DFT results

Ce-doped tetragonal ZrO₂ (P42/nmc) with 6.25% of the cation sites substituted, coherent with the (001) plane of the polar phase at -1% biaxial strain, in its own most stable orientation, one SQS supercell (Zr₃₀Ce₂O₆₄) by r²SCAN+rVV10 -> mean atomic charge of Ce from Bader analysis 2.42 e, mean atomic charge of Zr from Bader analysis 2.69 e, mean atomic charge of O from Bader analysis -1.34 e
6.25% Ce-substituted polar orthorhombic HfO₂ (Pca21) with layer-by-layer dopant filling of adjacent cation planes normal to b, supercell of Hf₃₀Ce₂O₆₄, σ_ij = 0 for all components by r²SCAN+rVV10 -> mean atomic charge of Ce from Bader analysis 2.42 e, mean atomic charge of Hf from Bader analysis 2.73 e, mean atomic charge of O from Bader analysis -1.36 e
polar orthorhombic Hf₀.₅Zr₀.₅O₂ with Ce substituting for 6.25% of the cations, (111) film, in-plane biaxial strain -1%, a single quasi-random Hf₁₅Zr₁₅Ce₂O₆₄ configuration by r²SCAN+rVV10 -> mean atomic charge of Ce from Bader analysis 2.41 e, mean atomic charge of Hf from Bader analysis 2.73 e, mean atomic charge of Zr from Bader analysis 2.69 e, mean atomic charge of O from Bader analysis -1.34 e